DFT results

compound & system & theory & remark & activation energy from the adsorbed state [eV] & transition-state energy relative to the separated reactants [eV] & transition-state energy relative to the adsorbed products [eV] \\
\hline
α-cristobalite SiO2(101) with 4.9 single silanols per nm² & etch step (*O)3Si(NH2) + HF(g) → (*O)3SiF + NH3(g) (HF replacing NH2), 1.63 nm² cell & HSE06-D3(BJ)//r2SCAN+rVV10 & r2SCAN+rVV10 missed its lab check on barriers & 1.04 & 0.23 & 1.17 \\